ordered Mg₀.₅Hg₀.₅S in P3m1 by GGA-PBEsol → volume 24.0 Å³/atom